DFT results

(011) LaTbNi₂Si₄ surface [Amm2]; RPBE; adsorption energy of intact N₂ (RPBE) -0.34 eV
(120) Th₂RuPtPb surface [Pmc2₁]; RPBE; adsorption energy of intact N₂ (RPBE) -0.43 eV
(110) Mo₂AlB₂ surface [P4/mbm]; RPBE; adsorption energy of intact N₂ (RPBE) -1.27 eV
(210) NbRuP surface [Pnma]; RPBE; adsorption energy of intact N₂ (RPBE) -0.41 eV
CaMgSi [Pnma], (100) surface; RPBE; adsorption energy of intact N₂ (RPBE) -0.20 eV
(210) MoTcP surface [Pnma]; RPBE; adsorption energy of intact N₂ (RPBE) -0.53 eV
YNiGa [Pnma], (101) surface; RPBE; adsorption energy of intact N₂ (RPBE) -0.62 eV
(0001) LiBa₂P surface [P6₃/mmc]; RPBE; adsorption energy of intact N₂ (RPBE) -0.70 eV
(101) ScRhSi surface [Pnma]; RPBE; adsorption energy of intact N₂ (RPBE) -0.32 eV
(103) LaCu₂Si₂ surface [I4/mmm]; RPBE; adsorption energy of intact N₂ (RPBE) -0.13 eV
(001) Li₃Ba₄SiP₂ surface [Pm]; RPBE; adsorption energy of intact N₂ (RPBE) -0.32 eV
(010) CePtGa₂ surface [Cmcm]; RPBE; adsorption energy of intact N₂ (RPBE) -0.20 eV
(101) PrRuSn surface [Pnma]; RPBE; adsorption energy of intact N₂ (RPBE) -0.84 eV